Calculated properties

Formula; Space group; System; Theory; Remark; Result
trigonal InGa3Al2N6; P3m1; -; PET-OMAD-S (machine-learned potential); without LO-TO splitting; highest zone-center phonon frequency 794 cm-1
monoclinic Bi3V3N8; Pm; uniaxially strained by -2.4% along [100]; PET-OMat-S (machine-learned potential); -; volume 16 Å³/atom
orthorhombic TiTaNb2Ru4; Amm2; pressure: 6 GPa; r²SCAN; -; "longest distance from Ta to its first shell of neighbours 3.275 Å; change in volume -2.276 %"
monoclinic Cd2SSe; Cm; Cm configuration, 50% heteroatomic pairs; PET-OMAD-S (machine-learned potential); -; energy relative to the Cm order with 44% unlike pairs -0.964 meV/atom